Calculated properties

compound	space group	system	method	remark	result
InGaZnO4 in a low-density amorphous state at 4.75 g/cm³	-	O atom (bonded to 1 In, 1 Ga and 1 Zn at 1.83 to 2.09 Å) (the higher in coupling of 2 such), sample 7, generated by quenching, no defect introduced	LAK on r2SCAN geometries	such values missed their lab check; a learned potential made the glass	quadrupole coupling C_Q of ¹⁷O 4.80 MHz
reaction Ru(cymene)(tmm)* → Ru(cyclo[C(CH(CH3)2)CHCHC(CH2)CHCH])(tmm)* + H* on Ru(0001)	-	cymene: p-cymene, tmm: trimethylenemethane	RPBE//rev-vdW-DF2	-	energy of the transition state relative to the gas-phase reactant 1.42 eV
hydroxylated m-ZrO2(-111) slab with 4.5 bridge-bonded OH per nm² of surface	-	P atom (in C4H10O3P; bonded to 3 O and C) of reacted BuPO3H2 (split into C4H10O3P (on Zr) and H (on O)), adsorbed at a surface density of 0.75 × 10¹⁴ per cm²	r2SCAN+rVV10	other products may be lower	shortest bond length P-O 1.50 Å; longest bond length P-O 1.63 Å; bond length P-C 1.79 Å; height above the adsorbate-free surface's top heavy atom 1.4 Å
monoclinic Pd7Ga3	C2/m	structure optimized with r2SCAN, axes chosen so that a > c > b	PBEsol + Boltzmann transport with a constant mean free path	the same calculation in r2SCAN missed its lab check; so anisotropic that a polycrystal's value can lie far from the mean	ordinary weak-field Hall coefficient at 295 K (negative if electron-like) (averaged over directions) 0.624 ×10⁻¹⁰ m³/C
gas-phase reaction TaF → Ta + F	-	-	a collision-limit estimate on CCSD(T)//PBE0-D3(BJ)	not checked against measurements; spin-orbit coupling is treated only roughly; the program warned about an electronic state	log10 of an upper bound on the high-pressure rate constant in s⁻¹ (200 °C) -45.3; log10 of an upper bound on the high-pressure rate constant in s⁻¹ (300 °C) -34.7; log10 of an upper bound on the high-pressure rate constant in s⁻¹ (400 °C) -27.3
saturated AlN(10-10) with one Al–NH2 bond per topmost Al and one N–H bond per topmost N	-	band of the antisymmetric N-H stretch of weakly hydrogen-bonded NH2 bonded to Al (2 modes per cell) at the reacting site before the step N-H* + SiMe3(NMe2) → N-SiMe3* + HNMe2, in-plane cell area of 0.9 nm²	rev-vdW-DF2	-	harmonic wavenumber (intensity-weighted mean) 3444 cm-1
bare Mo(110)	-	S atom (bonded to 4 Mo of the surface) of reacted SOCl2 (split into S (on Mo), O (on Mo) and 2 × Cl (on Mo)), coverage 0.89 per nm²	RPBE ΔSCF on r2SCAN+rVV10 geometries	other products may be lower	core-level S 2p3/2 binding energy (from the Fermi level, calibrated to one measured line) 161.70 eV
wurtzite-structure Zn0.67Mg0.33O with 4.17% cation-site occupancy by cerium and 4.17% charge-compensating metal-site vacancies	-	relaxed lattice parameters and positions (zero stress), one Zn28Mg16Ce2O48 SQS, no configurational averaging	LDA	not checked against measurements	static permittivity perpendicular to c (at fixed strain) 8.36; static permittivity along c (at fixed strain) 12.55
bare platinum(111)	-	inhibitor layer of acetic acid (bound by AcOH → C2H3O2* + ½ H2), 1.67 nm² supercell, coverage of 0.6 molecules/nm²	r2SCAN+rVV10	-	work function 5.31 eV
isolated neutral Mo–Pb atom pair	-	best candidate found for the electronic ground state	scalar-relativistic r2SCAN	-	energy of the next electron configuration found above the lowest (0.4 Å apart) 0.86 eV; energy of the next electron configuration found above the lowest (0.5 Å apart) 0.15 eV; energy of the next electron configuration found above the lowest (1.3 Å apart) 0.43 eV; energy of the next electron configuration found above the lowest (1.4 Å apart) 0.40 eV; energy of the next electron configuration found above the lowest (1.5 Å apart) 0.55 eV; energy of the next electron configuration found above the lowest (1.6 Å apart) 0.45 eV
Si(100)-(2×1):H with H–Si–Si–H dimers	-	surface Si atom (bonded to 3 Si, and to Si of the adsorbate; 1.1 Å below the adsorbate-free surface's top heavy atom) beside reacted SiCl2 (inserted into a surface Si-Si bond), adsorbed at a surface density of 0.85 × 10¹⁴ per cm²	r2SCAN+rVV10	other products may be lower	shortest bond length Si-Si 2.33 Å; longest bond length Si-Si 2.38 Å; bond length Si-Si (to the adsorbate) 2.36 Å
dissociative attachment process e + NbI3 → I⁻ + NbI2 in the gas phase	-	-	CCSD(T)//ωB97X-D3(BJ)	not checked against measurements	thermochemical threshold energy at 0 K -0.05 eV
first TS of Si-N bond scission by the OH⁻ ion in aqueous solution (Si(NH2)2F-NHSiH3 cluster model of silicon nitride)	-	2 further explicit waters, etchant at 1 mol/L, associative path; at this point: Si-O forms and H transfer	B3LYP-D4/C-PCM	-	Si-N distance (bond to the leaving group) 1.717 Å; magnitude of the imaginary frequency 77 cm-1; Si-O distance (forming bond) 2.588 Å; angle between the forming bond and the bond to the leaving group 81 degrees
GaN	-	N-site P, q = +1, S = 1/2, approximately C1 symmetry	r2SCAN on HSE06 geometries	-	net spin on all the Ga atoms 0.03 electrons; net spin on all the N atoms 0.73 electrons; net spin on all the P atoms 0.24 electrons
N on O's site in a stack of monoclinic HfO2(010) between Mo(110) electrodes	-	d = 1.4 Å from the electrode's outermost plane, interface 1, 2 Hf + 2 Mo coordination, 9.4×10¹³ cm^-2	r²SCAN	one site in one model; only its sign was checked against measurements	shift of the electron barrier (positive if the effective work function rises) 0.07 eV
a-SiO2 with an OH site density of 4.1 sites/nm²	-	MoO2Cl2 adsorbed on a full inhibitor layer of pivalic acid (bound by tBuCOOH + OH* → C5H9O2* + H2O; 2.8 per nm²), A = 1.45 nm² per cell	r2SCAN+rVV10	one patch of a glass that a learned potential made; the slab has a lower form	shortest distance from the molecule's Mo to an inhibitor's O 2.28 Å; height of the precursor's Mo above the undisturbed layer's top heavy atom -1.1 Å; net Bader charge of the adsorbed molecule -0.05 e